## reaction AlH(CH3)2* → AlH(CH3)* + CH3* on Al/Ni-terminated NiAl(110) precovered with 1.2 iPr-amd per nm², 1.64 nm² cell, iPr-amd: N,N'-diisopropylacetamidinate
RPBE//rev-vdW-DF2 results
remark: the clean surface's cell may differ in width
energy of the transition state less that on the clean surface, both relative to the gas: 0.52 eV

## the reaction WO2F2* → WO2F* + F* on Si-terminated tetragonal WSi2(112) precovered with 4.8 O per nm², 1.24 nm² cell
rev-vdW-DF2 results
remark: this method missed its lab check on clean surfaces' barriers; the barrier may be too high, as the path starts above the reactants' lowest state; the saddle has no imaginary mode on a rigid slab; the surface itself rearranges
energy of the transition state less that on the clean surface, both relative to the gas: -0.23 eV

## SiH2I2* dissociation to SiH2I* + I* over I-precovered (5.6 nm⁻²), Si-terminated tetragonal MoSi2(112), 1.24 nm² cell
optB88-vdW//rev-vdW-DF2 results
remark: the same calculation in rev-vdW-DF2 missed its lab check on clean surfaces' barriers; the barrier may be far too high, as the path may not begin at the reactant's lowest pose; the surface itself rearranges; the layer rearranges into a higher form than its reference, and a lower one may exist; the search may have missed a lower arrangement of the layer; it binds differently on the clean surface
energy of the transition state less that on the clean surface, both relative to the gas: 1.23 eV

## the reaction AlH(CH3)2* → AlH(CH3)* + CH3* on Al-terminated Al3Ta(110) precovered with 5.7 I per nm², 1.4 nm² cell
r2SCAN+rVV10//rev-vdW-DF2 results
remark: the same calculation in rev-vdW-DF2 missed its lab check on clean surfaces' barriers; the layer rearranges into a higher form than its reference, and a lower one may exist; only an estimate, as no saddle converged; it binds differently on the clean surface; further bonds break past the saddle; the top lies below the separated reactants or products
energy of the transition state less that on the clean surface, both relative to the gas: 0.07 eV

## the reaction Al(CH3)2Cl* → Al(CH3)2* + Cl* on Al-terminated Al3Ti(110) precovered with 8.6 CH3 per nm², 1.4 nm² cell
RPBE//rev-vdW-DF2 results
remark: the layer has a lower arrangement that the search missed; the saddle has no imaginary mode on a rigid slab; the surface itself rearranges; the layer rearranges into a lower form than its reference; the layer is metastable; a reactant or product has no intact minimum; the clean surface's value is doubtful
energy of the transition state less that on the clean surface, both relative to the gas: 5.12 eV

## reaction CH3CH2I* → CH2CH2I* + H* on Rh(111) precovered with 1.3 hfac per nm², 1.57 nm² cell, hfac: hexafluoroacetylacetonate
optB88-vdW//rev-vdW-DF2 results
remark: the same calculation in rev-vdW-DF2 missed its lab check on clean surfaces' barriers; the clean surface's cell may differ in width; further bonds break past the saddle
energy of the transition state less that on the clean surface, both relative to the gas: 0.35 eV

## SiH2Cl2* → SiHCl2* + H* on Co/Si-terminated CoSi(100) with 1.3 iPr-amd per nm², 1.56 nm² cell, iPr-amd: N,N'-diisopropylacetamidinate
optB88-vdW//rev-vdW-DF2 results
remark: the same calculation in rev-vdW-DF2 missed its lab check on clean surfaces' barriers; the clean surface's value is doubtful; the clean surface's cell may differ in width
energy of the transition state less that on the clean surface, both relative to the gas: -0.22 eV

## reaction SiHCl3* → SiCl3* + H* on Ni-terminated δ-Ni2Si(100) (axes b < a < c) precovered with 13.4 Si per nm², 1.05 nm² cell
rev-vdW-DF2 results
remark: this method missed its lab check on clean surfaces' barriers; the surface itself rearranges; it binds differently on the clean surface
energy of the transition state less that on the clean surface, both relative to the gas: 1.58 eV

## the reaction SiH4* + Cl* → SiH3* + HCl* on Si-terminated Mo3Si(110) precovered with 8.9 Cl per nm², 1.35 nm² cell
RPBE//rev-vdW-DF2 results
remark: the layer rearranges into a higher form than its reference, and a lower one may exist; it binds differently on the clean surface
energy of the transition state less that on the clean surface, both relative to the gas: 4.13 eV

## reaction Ni(EtCp)2* → Ni(EtCp)* + (EtCp)* on Ni/Si-terminated NiSi(111) precovered with 3.9 I per nm², 1.54 nm² cell
rev-vdW-DF2 results
remark: this method missed its lab check on clean surfaces' barriers; the barrier may be too high, as the path starts above the reactants' lowest state; the clean surface's value is doubtful
energy of the transition state less that on the clean surface, both relative to the gas: 1.05 eV

## reaction CoCp(CO)2* → CoCp(CO)* + CO* on Si-terminated CoSi2(111) precovered with 3.4 (Cp) per nm², 1.49 nm² cell
RPBE//rev-vdW-DF2 results
remark: the barrier may be far too high, as the path may not begin at the reactant's lowest pose; the layer rearranges into a higher form than its reference, and a lower one may exist; the search may have missed a lower arrangement of the layer; it binds differently on the clean surface
energy of the transition state less that on the clean surface, both relative to the gas: 1.91 eV

## reaction Si3H8* + Cl* → SiH3SiH2SiH2* + HCl* on Ru/Si-terminated CsCl-type RuSi(110) precovered with 7.2 Cl per nm², 0.97 nm² cell
r2SCAN+rVV10//rev-vdW-DF2 results
remark: the same calculation in rev-vdW-DF2 missed its lab check on clean surfaces' barriers; the barrier may be too high, as the path starts above the reactants' lowest state; the layer rearranges into a higher form than its reference, and a lower one may exist; the barrier may be too low, as DFT didn't follow the whole path; the clean surface was searched harder than the layer; it binds differently on the clean surface
energy of the transition state less that on the clean surface, both relative to the gas: 4.00 eV

## reaction Ir(C2H4)2(acac)* → Ir(C2H4)2* + acac* on Ir(111) precovered with 15.5 Zn per nm², 1.61 nm² cell, acac: acetylacetonate
optB88-vdW//rev-vdW-DF2 results
remark: the same calculation in rev-vdW-DF2 missed its lab check on clean surfaces' barriers; the barrier may be far too high, as the path may not begin at the reactant's lowest pose; the saddle is mainly another motion than the bond's breaking; it binds differently on the clean surface
energy of the transition state less that on the clean surface, both relative to the gas: 1.65 eV

## the reaction SiH2I2* → SiH2I* + I* on Si-terminated NbSi2(10-12) precovered with 13.7 Si per nm², 1.53 nm² cell
rev-vdW-DF2 results
remark: this method missed its lab check on clean surfaces' barriers; the layer has a lower arrangement that the search missed; it binds differently on the clean surface
energy of the transition state less that on the clean surface, both relative to the gas: 1.09 eV

## reaction Sc(acac)3* → Sc(CH3C(O)CHC(CH2)O)(acac)2* + H* on Al/Sc-terminated Al3Sc(111) precovered with 4.9 CH3 per nm², 2.03 nm² cell, acac: acetylacetonate
r2SCAN+rVV10//rev-vdW-DF2 results
remark: the same calculation in rev-vdW-DF2 missed its lab check on clean surfaces' barriers; it binds differently on the clean surface
energy of the transition state less that on the clean surface, both relative to the gas: 2.02 eV

## reaction SiH3CH3* → CH3* + SiH3* on Si-terminated IrSi(011) (axes b < a < c) precovered with 5.1 F per nm², 1.57 nm² cell
r2SCAN+rVV10//rev-vdW-DF2 results
remark: the same calculation in rev-vdW-DF2 missed its lab check on clean surfaces' barriers; the barrier may be too high, as the path starts above the reactants' lowest state; the surface itself rearranges; the layer rearranges into a higher form than its reference, and a lower one may exist; the clean surface's value is doubtful
energy of the transition state less that on the clean surface, both relative to the gas: 1.43 eV

## reaction MoCp2Cl2* → Mo(cyclo[CCHCHCHCH])CpCl2* + H* on Mo(110) precovered with 11.4 Si per nm², 1.75 nm² cell
optB88-vdW//rev-vdW-DF2 results
remark: the same calculation in rev-vdW-DF2 missed its lab check on clean surfaces' barriers; the surface itself rearranges; it binds differently on the clean surface
energy of the transition state less that on the clean surface, both relative to the gas: 2.10 eV

## reaction Rh(CO)* → Rh* + CO* on Si-terminated MnP-type RhSi(011) (axes b < a < c) precovered with 15.2 Si per nm², 1.58 nm² cell
r2SCAN+rVV10//rev-vdW-DF2 results
remark: the same calculation in rev-vdW-DF2 missed its lab check on clean surfaces' barriers; the surface itself rearranges; the clean surface was searched harder than the layer; the top lies below the separated reactants or products
energy of the transition state less that on the clean surface, both relative to the gas: -1.37 eV

## H transfer from adsorbed SiHCl3 to the surface, leaving adsorbed SiCl3, on Si-terminated C54-TiSi2(111) already bearing 3.7 N(CH3)2 per square nanometer, 1.36 nm² cell
rev-vdW-DF2 results
remark: this method missed its lab check on clean surfaces' barriers; the barrier may be too high, as the path starts above the reactants' lowest state; the layer rearranges into a higher form than its reference, and a lower one may exist; DFT didn't follow the whole path; the clean surface's value is doubtful
energy of the transition state less that on the clean surface, both relative to the gas: 1.13 eV

## dissociation of Ru(acac)3* into Ru(acac)2* and acac* on Ru(10-15) with 5.9 preadsorbed Al atoms per nm², 1.69 nm² cell, acac: acetylacetonate
rev-vdW-DF2 results
remark: this method missed its lab check on clean surfaces' barriers; a lower path, on which other bonds change too, may exist; the clean surface was searched harder than the layer; it binds differently on the clean surface
energy of the transition state less that on the clean surface, both relative to the gas: 3.64 eV

## reaction PtF6* → PtF5* + F* on Si-terminated PtSi(011) (axes b < a < c) precovered with 5.1 F per nm², 1.58 nm² cell
r2SCAN+rVV10//rev-vdW-DF2 results
remark: the same calculation in rev-vdW-DF2 missed its lab check on clean surfaces' barriers; the barrier may be too high, as the path starts above the reactants' lowest state; the surface itself rearranges; the layer rearranges into a higher form than its reference, and a lower one may exist; a lower path, on which other bonds change too, may exist; further bonds break past the saddle
energy of the transition state less that on the clean surface, both relative to the gas: 3.04 eV

## decomposition of AlCl3* to AlCl2* + Cl* over aluminum-terminated RuAl(100) with preadsorbed fluorine (13.0 atoms/nm²), 1.07 nm² cell
rev-vdW-DF2 results
remark: this method missed its lab check on clean surfaces' barriers; the barrier may be too high, as the path starts above the reactants' lowest state; the saddle has no imaginary mode on a rigid slab; the surface itself rearranges; the layer rearranges into a higher form than its reference, and a lower one may exist; it binds differently on the clean surface; the clean surface's value is doubtful
energy of the transition state less that on the clean surface, both relative to the gas: 0.86 eV

## the reaction Co(CO)3(NO)* → Co(CO)2(NO)* + CO* on Al/Co-terminated CoAl(110) precovered with 17.6 Co per nm², 0.91 nm² cell
optB88-vdW//rev-vdW-DF2 results
remark: the same calculation in rev-vdW-DF2 missed its lab check on clean surfaces' barriers; only an estimate, as no saddle converged; the clean surface's value is doubtful; further bonds break past the saddle
energy of the transition state less that on the clean surface, both relative to the gas: -0.84 eV